First-principles data

## TiMnGe (Pnma)
r2SCAN meta-GGA results
transport spin polarisation Pt: 0.0 %
minimum directional plasma frequency: 0.75 eV
highest Drude plasma frequency along any direction: 1.23 eV
ρλ figure of merit: 90.0 10⁻¹⁶ Ω m²
ρ0λ along the optimal transport axis: 65.1 10⁻¹⁶ Ω m²
ρλ along the worst axis: 144.5 10⁻¹⁶ Ω m²

## CuFe₂Ge (F4̄3m, no. 216)
r2SCAN meta-GGA results
transport spin polarisation Pt: 0.0 %
minimum directional plasma frequency: 2.95 eV
highest Drude plasma frequency along any direction: 2.95 eV
ρλ figure of merit: 18.2 10⁻¹⁶ Ω m²
ρ0λ along the optimal transport axis: 18.2 10⁻¹⁶ Ω m²
ρλ along the worst axis: 18.2 10⁻¹⁶ Ω m²